{"compound": "clean GaAs(110)", "system": "reaction Sn (adatom) + Ga (top layer) → Sn (top layer) + Ga (adatom) (incorporation of an adatom), 1.35 nm² cell", "method": "ωB97M-V//r2SCAN+rVV10", "remark": "not checked against measurements", "E_inc (negative = favorable) [eV]": -0.14}